Computed values

C in #227, K_C center, charge state +1, 2 unpaired electrons, free-carrier scattering neglected
functional: HSE06 (partly with r²SCAN force constants) + T-matrix and Boltzmann transport
remark: the same calculation in r2SCAN missed its lab check on dopants that give free carriers; leaves out scattering by the defect's spin or reorientation; from a small supercell, whose images affect the defect strongly; rough, as it relaxed to another structure than r2SCAN's; that move may be an artifact of one k-point
concentration of defects at which the phonon thermal conductivity at 300 K falls by 10%: 1.4e+18 cm^-3
concentration of defects at which the phonon thermal conductivity at 300 K falls by 50%: 2e+19 cm^-3

zinc-blende AlAs in F-43m, P on Al's site, charge +2, no free-carrier scattering
functional: r²SCAN + T-matrix and Boltzmann transport
remark: this method missed its lab check on dopants that give free carriers; the defect's scattering is probably a little low
concentration of defects at which the phonon thermal conductivity at 300 K falls by 10%: 1.1e+19 cm^-3
concentration of defects at which the phonon thermal conductivity at 300 K falls by 50%: 1.7e+20 cm^-3

3C-SiC, Cr_Si center, neutral defect with 2 unpaired electrons
functional: PBEsol (partly with r²SCAN force constants) + T-matrix and Boltzmann transport
remark: the same calculation in r2SCAN missed its lab check; leaves out scattering by the defect's spin or reorientation; may not be converged in the phonon mesh; from a small supercell, whose images affect the defect strongly
concentration of defects at which the phonon thermal conductivity at 300 K falls by 10%: 6.4e+18 cm^-3
concentration of defects at which the phonon thermal conductivity at 300 K falls by 50%: 1.3e+20 cm^-3

β-Si₃N₄ in #176, Asᵢ center, defect charge +2, spin moment 1 μ_B, scattering by free carriers excluded, direction-averaged
functional: r²SCAN + T-matrix and Boltzmann transport
remark: this method missed its lab check on dopants that give free carriers; the defect's scattering is probably a little low; leaves out scattering by the defect's spin or reorientation; this method makes the pure crystal's conductivity far too high; a defect's relative effect may be much too large; rough, as an atom is too loosely held to be harmonic
concentration of defects at which the phonon thermal conductivity at 300 K falls by 10%: 1.3e+19 cm^-3
concentration of defects at which the phonon thermal conductivity at 300 K falls by 50%: 1.6e+20 cm^-3

rock-salt MgO, Hᵢ center, -1 charge state, excluding phonon scattering by free carriers
functional: PBEsol (partly with r²SCAN force constants) + T-matrix and Boltzmann transport
remark: the same calculation in r2SCAN missed its lab check on dopants that give free carriers; the defect's scattering is probably a little low
concentration of defects at which the phonon thermal conductivity at 300 K falls by 10%: 3e+19 cm^-3
concentration of defects at which the phonon thermal conductivity at 300 K falls by 50%: 4.3e+20 cm^-3

ZnInGaO4 in R3m, Cr on Zn's site, ordered model, charge +2, 2 unpaired electrons, no free-carrier scattering, averaged over directions
functional: r²SCAN + T-matrix and Boltzmann transport
remark: this method missed its lab check on dopants that give free carriers; the defect's scattering is probably a little low; leaves out scattering by the defect's spin or reorientation; the real, disordered material conducts heat much less well
concentration of defects at which the phonon thermal conductivity at 300 K falls by 10%: 5.7e+19 cm^-3

w-AlN, Mn_Al center, charge state -1, 5 unpaired electrons, free-carrier scattering neglected, directionally averaged
functional: HSE06 (partly with r²SCAN force constants) + T-matrix and Boltzmann transport
remark: the same calculation in r2SCAN missed its lab check on dopants that give free carriers; the defect's scattering is probably a little low; leaves out scattering by the defect's spin or reorientation
concentration of defects at which the phonon thermal conductivity at 300 K falls by 10%: 5.6e+18 cm^-3
concentration of defects at which the phonon thermal conductivity at 300 K falls by 50%: 1e+20 cm^-3

zinc-blende Ge₀.₅Si₀.₅, Mn_Si center, ordered structure, neutral charge state, 3 unpaired electrons
functional: r²SCAN + T-matrix and Boltzmann transport
remark: this method missed its lab check; leaves out scattering by the defect's spin or reorientation; rough, as its electronic state depends on the k-points; the real, disordered material conducts heat much less well; sensitive to a small gap between the defect's levels
concentration of defects at which the phonon thermal conductivity at 300 K falls by 10%: 5.7e+17 cm^-3
concentration of defects at which the phonon thermal conductivity at 300 K falls by 50%: 1.4e+19 cm^-3

α-Al₂O₃ in #167, Ga_Al center, charge state 0, orientational average
functional: HSE06 (partly with r²SCAN force constants) + T-matrix and Boltzmann transport
remark: the same calculation in r2SCAN missed its lab check
concentration of defects at which the phonon thermal conductivity at 300 K falls by 10%: 6.3e+19 cm^-3

bixbyite In₂O₃ in #206, Bᵢ center, +3 charge state, excluding phonon scattering by free carriers
functional: r²SCAN + T-matrix and Boltzmann transport
remark: this method missed its lab check on dopants that give free carriers; the defect's scattering is probably a little low
concentration of defects at which the phonon thermal conductivity at 300 K falls by 10%: 2.4e+19 cm^-3
concentration of defects at which the phonon thermal conductivity at 300 K falls by 50%: 4.3e+20 cm^-3

α-Ga₂O₃, P_O center, direction-averaged, defect charge -1, carrier-phonon scattering not included
functional: HSE06 (partly with r²SCAN force constants) + T-matrix and Boltzmann transport
remark: the same calculation in r2SCAN missed its lab check on dopants that give free carriers; the defect's scattering is probably a little low
concentration of defects at which the phonon thermal conductivity at 300 K falls by 10%: 3.2e+19 cm^-3
concentration of defects at which the phonon thermal conductivity at 300 K falls by 50%: 6e+20 cm^-3

zinc-blende GaAs, Ge_As center, -1 charge state, excluding phonon scattering by free carriers
functional: PBEsol (partly with r²SCAN force constants) + T-matrix and Boltzmann transport
remark: the same calculation in r2SCAN missed its lab check on dopants that give free carriers; the defect's scattering is probably a little low; the change in the bonds probably reaches beyond the atoms calculated
concentration of defects at which the phonon thermal conductivity at 300 K falls by 10%: 1.5e+20 cm^-3

diamond cubic Si in #227, Al_Si center, -1 charge state, excluding phonon scattering by free carriers
functional: HSE06 (partly with r²SCAN force constants) + T-matrix and Boltzmann transport
remark: the same calculation in r2SCAN missed its lab check on dopants that give free carriers
concentration of defects at which the phonon thermal conductivity at 300 K falls by 10%: 4.4e+19 cm^-3
concentration of defects at which the phonon thermal conductivity at 300 K falls by 50%: 1e+21 cm^-3

zinc-blende InAs, Li_In center, -2 charge state, excluding phonon scattering by free carriers
functional: r²SCAN + T-matrix and Boltzmann transport
remark: this method missed its lab check on dopants that give free carriers; the defect's scattering is probably a little low; the change in the bonds probably reaches beyond the atoms calculated; the host's gap nearly or wholly closes in this functional
concentration of defects at which the phonon thermal conductivity at 300 K falls by 10%: 7.7e+18 cm^-3
concentration of defects at which the phonon thermal conductivity at 300 K falls by 50%: 1.1e+20 cm^-3

zinc-blende AlP, W_Al center, charge state +1, 2 unpaired electrons, free-carrier scattering neglected
functional: HSE06 (partly with r²SCAN force constants) + T-matrix and Boltzmann transport
remark: the same calculation in r2SCAN missed its lab check on dopants that give free carriers; the defect's scattering is probably a little low; leaves out scattering by the defect's spin or reorientation
concentration of defects at which the phonon thermal conductivity at 300 K falls by 10%: 1.4e+18 cm^-3
concentration of defects at which the phonon thermal conductivity at 300 K falls by 50%: 4.1e+19 cm^-3

cubic BN, Na_B center, -2 charge state, excluding phonon scattering by free carriers
functional: PBEsol (partly with r²SCAN force constants) + T-matrix and Boltzmann transport
remark: the same calculation in r2SCAN missed its lab check on dopants that give free carriers; the defect's scattering is probably a little low
concentration of defects at which the phonon thermal conductivity at 300 K falls by 10%: 3.2e+18 cm^-3
concentration of defects at which the phonon thermal conductivity at 300 K falls by 50%: 5.9e+19 cm^-3